| Formula | Symmetry | Theory | KCuO–RbCuO mixing energy (Cmcm endmembers as reference) [meV atom⁻¹] |
|---|---|---|---|
| orthorhombic Rb₃KCu₄O₄ | Imm2 | r²SCAN+D4 | 4.418 |